First-principles data

compound, symmetry, case, theory, remark, result
calcium titanium oxide Ca6TiO8, Fm-3m, "V_Ca[0] defect, supercell size: 30 atoms", WC, "doubtful: the moment doesn't fit the electron count, so bands are partly filled on this k-mesh", net spin moment of the cell 1.897 μB; largest spin moment on one atom 0.334 μB
sodium thallium bismuth iodide Na2TlBiI6, R3, "V_I[0] defect (site 1 of 2), supercell size: 30 atoms", LDA, -, net spin moment of the cell 1 μB; largest spin moment on one atom 0.463 μB
Sr2P2O7 (strontium diphosphate), C2/m, "Sn_P defect, 16.7% Sn substitution", BLYP, -, net spin moment of the cell 0.987 μB; largest spin moment on one atom 0.702 μB
enargite-type copper selenophosphate, -, "Mo_P defect, 1/4 substitution", vdW-DF2, -, net spin moment of the cell 0.944 μB; largest spin moment on one atom 0.777 μB
magnesium zinc oxide Mg4Zn3O7, Imm2, "N_O defect (site 4 of 7), 14.3% N substitution", GGA-PBEsol, doubtful, net spin moment of the cell 0.333 μB; largest spin moment on one atom 0.231 μB
calcium lanthanum ruthenium oxide Ca2LaRuO6, R-3, "Fe_Ru defect, 1/4 substitution", GGA-PBEsol, "doubtful: the moment doesn't fit the electron count, so bands are partly filled on this k-mesh", net spin moment of the cell 11.85 μB; largest spin moment on one atom 2.369 μB
HBiSe2O6, Cmc2_1, "Bi_Se[0] defect (site 2 of 2), supercell size: 60 atoms", TASK, -, net spin moment of the cell 1.006 μB; largest spin moment on one atom 0.194 μB
magnesium zinc oxide Mg2ZnO3, I4/mmm, "P_O defect (next to 2 Mg and 4 Zn), 1/15 substitution", AM05, "doubtful: the moment doesn't fit the electron count, so bands are partly filled on this k-mesh", net spin moment of the cell 0.628 μB; largest spin moment on one atom 0.295 μB
Ga6In2N7As, P3m1, "V_In[0] defect (site 1 of 2), supercell size: 48 atoms", r²SCAN, "doubtful: the moment doesn't fit the electron count, so bands are partly filled on this k-mesh", net spin moment of the cell 1.957 μB; largest spin moment on one atom 0.468 μB
Al2Ga3B3P8, P222, "Ge_Ga defect (site 2 of 2), 1/6 substitution", LDA, doubtful, net spin moment of the cell 0.000 μB; largest spin moment on one atom 0.000 μB
niobium manganese sulfide Nb3MnS6, P6_322, "Cu_Mn defect, 1/4 substitution", HSE06, -, net spin moment of the cell 13.56 μB; largest spin moment on one atom 4.410 μB
zinc silver niobium sulfide ZnAg5Nb2S8, P1, close dopant pair, HSE06, -, net spin moment of the cell 2 μB